First-principles data

We ran scalar-relativistic MP2 on an isolated pair of neutral B and Cu atoms (lowest electronic state found, spin-unrestricted) (remark: unlike r2SCAN's) and found that its net number of unpaired electrons at 1.2 Å is 0.00, its net number of unpaired electrons at 1.3 Å is 0.00 and its net number of unpaired electrons at 1.4 Å is 0.00.